Computed values

Formula; Symmetry; Theory; Result
Hf2ZrN4; Cmcm, no. 63; r2SCAN meta-GGA; "average frequency weighted by the Hf partial VDOS 154 cm^-1; average frequency weighted by the Zr partial VDOS 193 cm^-1; average frequency weighted by the N partial VDOS 508 cm^-1"
VB4O7; Cmcm, no. 63; r2SCAN+U; "average frequency weighted by the V partial VDOS 258 cm^-1; average frequency weighted by the B partial VDOS 830 cm^-1; average frequency weighted by the O partial VDOS 612 cm^-1"
In2CrF6; P-1, no. 2; r2SCAN+U; "average frequency weighted by the In partial VDOS 144 cm^-1; average frequency weighted by the Cr partial VDOS 237 cm^-1; average frequency weighted by the F partial VDOS 271 cm^-1"
K6Na2MnW6O24·12H2O; R-3m, no. 166; r2SCAN+U; "average frequency weighted by the K partial VDOS 120 cm^-1; average frequency weighted by the Na partial VDOS 195 cm^-1; average frequency weighted by the Mn partial VDOS 327 cm^-1; average frequency weighted by the W partial VDOS 182 cm^-1; average frequency weighted by the O partial VDOS 424 cm^-1; average frequency weighted by the H partial VDOS 1686 cm^-1"
YAgTeSe; P21; r2SCAN+rVV10; "average frequency weighted by the Ag partial VDOS 71 cm^-1; average frequency weighted by the Y partial VDOS 130 cm^-1; average frequency weighted by the Te partial VDOS 108 cm^-1; average frequency weighted by the Se partial VDOS 132 cm^-1"
ilmenite-type LiTaO3; R-3; r2SCAN meta-GGA; "average frequency weighted by the Li partial VDOS 260 cm^-1; average frequency weighted by the Ta partial VDOS 179 cm^-1; average frequency weighted by the O partial VDOS 464 cm^-1"
YRhF6; R-3, no. 148; r2SCAN meta-GGA; "average frequency weighted by the Y partial VDOS 188 cm^-1; average frequency weighted by the Rh partial VDOS 261 cm^-1; average frequency weighted by the F partial VDOS 303 cm^-1"
tetragonal spinel LiZnNbO4; P4_322, no. 95; r2SCAN meta-GGA; "average frequency weighted by the Li partial VDOS 342 cm^-1; average frequency weighted by the Zn partial VDOS 181 cm^-1; average frequency weighted by the Nb partial VDOS 248 cm^-1; average frequency weighted by the O partial VDOS 442 cm^-1"